compound; case; theory; remark; result
a parallel bilayer of WSe2 sliding from AbA BcB to AbA CaC stacking; under a vertical pressure of 4 GPa, sites lettered from the bottom, anions in capitals; r²SCAN+rVV10; not checked against measurements; "shear domain wall energy (Frenkel-Kontorova model) 1.453 eV/nm; Frenkel-Kontorova tensile soliton energy 2.292 eV/nm; Frenkel–Kontorova soliton width for a tensile wall 4.34 nm"
gaseous AlCl3; 10 Pa in 100 Pa of N2; unimolecular rate theory on PBE0-D3(BJ); "the same calculation in ωB97M-V missed its lab check on main-group rates; faster routes may be missing"; "log k upper limit (base 10, k in s⁻¹) for total one-step unimolecular decomposition at 100 °C -54.1; log k upper limit (base 10, k in s⁻¹) for total one-step unimolecular decomposition at 200 °C -38.6; log k upper limit (base 10, k in s⁻¹) for total one-step unimolecular decomposition at 300 °C -28.8; log k upper limit (base 10, k in s⁻¹) for total one-step unimolecular decomposition at 400 °C -22.6"
cleavage of the GeS–S bond in gas-phase GeS2; -; r²SCAN-D4//ωB97X-D3(BJ); not checked against measurements; bond strength (BDE, 0 K) 2.89 eV
amorphous SiO2 with 4.1 OH per nm²; "band of the Si-O stretch of O bonded to Hf and Si (mixed with the antisymmetric Hf-O stretch of O bonded to Hf and Si; the 3rd highest in wavenumber of 3 such; one mode per cell) at the reacting site after the step O-H* + (O)2HfCl2* → (O)3HfCl* + HCl (earlier: HfCl4 binds at O-H and loses Cl as HCl, then the grafted group loses Cl as HCl to another O-H), 1.5 nm² cell"; rev-vdW-DF2; "one small patch, and a learned potential made the glass; the product may have lower forms"; mean internuclear distance r of the bonds taking part in the stretch 1.639 Å